Compound	System	Functional	Remark	E_b relative to isolated H and F atoms (positive if bound), charge state q = +3 before and after binding [eV]	E_b relative to isolated H and F atoms (positive if bound), charge state q = +1 before and after binding [eV]	E_b relative to isolated H and F atoms (positive if bound), charge state q = 0 before and after binding [eV]	E_b relative to isolated H and F atoms (positive if bound), charge state q = -1 before and after binding [eV]	Binding energy (positive if bound) relative to a free H atom and a free F atom (Fermi level at the VBM of GaN) [eV]	Binding energy (positive if bound) relative to a free H atom and a free F atom (Fermi level at mid-gap of GaN) [eV]
an N vacancy with added H and F near the interface of Si3N4 on the polar faces of GaN	1.2 Å into the amorphous Si3N4 from interface 1, the Ga face, (0001), of GaN against Si3N4	r2SCAN	one site in one model; not checked against measurements	9.30	8.15	6.44	6.46	9.30	8.15